DFT results

| compound | system | functional | remark | result |
|---|---|---|---|---|
| MgAl2H8 | freestanding sheet, ε_biax = +1.5% in plane | r²SCAN | - | thickness between the outermost atoms 6.668 Å; distance from aluminum to the closest atom in its first coordination shell 1.574 Å; longest center-to-vertex distance in the Al coordination polyhedron 1.629 Å |
| MoO3 | sheet, +1% biaxial strain in its plane | r²SCAN | - | thickness between the outermost atoms 6.221 Å; distance from oxygen to the closest atom in its first coordination shell 1.670 Å; longest center-to-vertex distance in the O coordination polyhedron 1.950 Å |
| TaOBrI | freestanding sheet | PBE | - | thickness between the outermost atoms 4.640 Å; unit cell dimension a 3.889 Å; lattice parameter b 7.200 Å |
| PtSTe | freestanding sheet | PBEsol | doubtful | thickness between the outermost atoms 3.035 Å; unit cell dimension a 3.562 Å |
| CaH2O2 | freestanding sheet, ε_biax = +0.75% in plane | PBE | - | thickness between the outermost atoms 4.198 Å; distance from oxygen to the closest atom in its first coordination shell 0.969 Å; longest center-to-vertex distance in the O coordination polyhedron 0.969 Å |
| BiSb3S6 | sheet | PBE | doubtful: the cells may differ in a second way, such as a distortion that only some of them made, so their differences needn't come from the stated change | thickness between the outermost atoms 6.090 Å; lattice parameter b 20.27 Å |
| SbVSe4 | freestanding sheet | PBE | not the ground state | thickness between the outermost atoms 3.107 Å; unit cell dimension a 3.620 Å; lattice parameter b 6.684 Å; average distance from the V site to its 6 nearest neighbors 2.542 Å |
| CdO | freestanding sheet | PBE | doubtful | thickness between the outermost atoms 0.315 Å |
| CaO | freestanding sheet | PBE | - | thickness between the outermost atoms 2.400 Å; unit cell dimension a 3.330 Å; average distance from the Ca site to its 5 nearest neighbors 2.357 Å |
| CrMoO6 | sheet | LDA | - | thickness between the outermost atoms 6.146 Å; unit cell dimension a 3.582 Å; lattice parameter b 3.604 Å; average distance from the Cr site to its 5 nearest neighbors 1.775 Å |
| SiPH6F | sheet | PBEsol | - | thickness between the outermost atoms 3.306 Å; unit cell dimension a 5.108 Å; average distance from the Si site to its 3 nearest neighbors 1.499 Å |
| C | sheet, +0.5% uniaxial strain in its plane, at right angles to a shortest lattice vector | PBE | - | thickness between the outermost atoms 0.000 Å |
| GePH6F | sheet | r²SCAN | doubtful | thickness between the outermost atoms 3.166 Å; unit cell dimension a 5.195 Å |